Mg5ZnO6 in Cmmm, orthorhombic, (010) slab, 6.3 Å thin film | DFT-LDA | calculated band gap 2.63 eV
Si2GeN4 in P2_1/m, monoclinic, (010) slab, 7.4 Å thin film | PBE0@PBE | calculated band gap 3.09 eV
InAlPAs in R3m, (11-20) surface, 4.0 Å film | DFT-LDA | calculated band gap 1.79 eV
Si3N4 (trisilicon tetranitride), (0001) thin film, ca. 7 Å thick | rev-vdW-DF2 | calculated band gap 1.89 eV
AlAs (aluminium arsenide), (10-10) thin film, t ≈ 14 Å, outermost As atoms replaced with P | hybrid DFT (HSE06) | calculated band gap 2.27 eV
Al4HfZrO10 in Amm2, orthorhombic | HSE06@PBE | calculated band gap 6.85 eV
ordered Hf0.5Zr0.5O2 in P2_1, monoclinic, (001) slab, 10.5 Å thin film | AM05 | calculated band gap 2.78 eV
HfZrGe2O8 in I-4m2, tetragonal | HSE06@PBE | calculated band gap 5.98 eV
HfWO4 in Pc | AM05 | calculated band gap 0.00 eV
brannerite-type cadmium metavanadate, (010) slab, 3.5 Å thin film | vdW-DF-C09 | calculated band gap 2.48 eV
AlCl3 (aluminium trichloride) in C2/m, monoclinic, isolated sheet, 1 ML | optB88-vdW | calculated band gap 5.51 eV
PbMgO2 in P4/nmm, tetragonal, (100) slab, 9.6 Å thin film | LAK | calculated band gap 1.55 eV
CuAl2-type Ta2Ni in I4/mcm, (101) surface, 3.8 Å film | DFT-LDA | calculated band gap 0.00 eV [observed: bulk Ta2Ni (C16, I4/mcm): band gap 0 eV (a metal, no gap)]
Sn4SSe2Te in Pm, monoclinic, isolated sheet, 2 layers thick | HSE06@PBE | calculated band gap 0.86 eV
Ca2Mn3O8 in C2/m, monoclinic | TPSS | calculated band gap 1.21 eV
Bi4SeS5 in Pm, sheet, 3 layers | revPBE+D3(BJ) | calculated band gap 0.48 eV